crystal; symmetry; method; density [g/cm³]; energy above competing phases [meV/atom]; cohesive energy [eV/atom]
Zn7ReO8(O2)4; P1; r²SCAN; 5.08; 265; 3.67
Sr3Co(CN)3; P63/m; r²SCAN+rVV10; 3.82; -87; 5.59